First-principles data

AuSn2 (C2/c), Al incorporated on the Sn sublattice (Al_Sn), site fraction 1/16 by DFT (r2SCAN) => substitution energy 0.1 eV